First-principles data

Compound	Theory	Remark	Adsorption energy from the free atom (negative if bound) [eV]
single Ag atom adsorbed on the Cu(100) surface at a biaxial tensile strain of 3%	RPBE	the same calculation in r2SCAN+rVV10 missed its lab check on metal adatoms	-1.937